HSE06 on r²SCAN geometries gives an In atom (neighbours O at 1.99, 2.02, 2.07 and 2.23 Å; nearest metal Zn at 2.97 Å; 2.47 Å from the defect) at an O vacancy (charge +2; the missing O was bonded to 1 In, 1 Ga and 1 Zn; nearest metals Ga at 2.1 Å, Zn at 2.1 Å, In at 2.5 Å, Ga at 3.0 Å and Zn at 3.4 Å) in glassy InGaZnO4 (remark: such values missed their lab check, which had only other elements; a learned potential made the glass) a ¹¹⁵In quadrupolar coupling constant C_Q of 412 MHz and a η_Q of 0.87.